Computed values

According to LAK on r2SCAN geometries, an O atom (bonded to 1 Ga and 2 Zn at 1.82 to 2.07 Å) in a-InGaZnO4 (low density, 5.24 g/cc) (pristine, quenched model 6) (remark: such values missed their lab check; a learned potential made the glass) has a NQCC C_Q for ¹⁷O of 4.12 MHz.

According to DFT (PBEsol), Ta at an interstitial site (Ta_i) in diamond cubic elemental silicon (Fd-3m) (ground-state configuration along the migration path) (remark: the same calculation in r2SCAN missed its lab check) has a relaxation volume ΔV_rel of the +1 charge state, Fermi energy at the valence band edge of 7.1 Å³ and a charge-state +1 relaxation volume, Fermi level pinned to the conduction band edge of 4.1 Å³.

At the rev-vdW-DF2 level, the reaction CH3NH2* → CH3NH* + H* on Si-terminated IrSi(011) (axes b < a < c) shows a TS N···H distance (bond cleavage) of 1.45 angstrom, an imaginary frequency of the transition state (magnitude, rigid slab) of 1143 cm-1, a net QTAIM charge on the adsorbate in the transition state of -0.34 e and a change in forward activation energy on including zero-point energy of -0.22 eV.

At the PBE0-D3(BJ) on r2SCAN+rVV10 geometries level, the reaction Si-O + H2O → Si-OH + H-O of one molecule with one Si-O bond in glassy SiO_x at x = 1.5 (Si44O66 structural model) (scission of a representative 1.64 Å bond, with 4 O around the attacked silicon and 2 Si subtending 124° at the leaving oxygen) (remark: not checked against measurements; the glass is a bond-switching model) shows a pre-reaction complex (PRC) formation energy from the free gas molecule and the empty glass host of -0.57 eV.